Calculated properties

r2SCAN with HSE06 band edges run on ordered ZnSe₀.₂₅S₀.₇₅ (P-43m), C_Se, ordered alloy, under the most favorable growth conditions for the defect, Δμ_C = 0 eV and Δμ_Se = -1.7 eV relative to the elemental phases (remark: not checked against measurements) finished: formation energy at the VBM for charge state +3 = 3.35 eV, formation energy at the VBM for charge state +2 = 3.64 eV, formation energy at the VBM for charge state 0 = 4.40 eV, formation energy at the VBM for charge state -1 = 5.23 eV, formation energy at the VBM for charge state -2 = 7.02 eV, E_form (EF at midgap) = 3.71 eV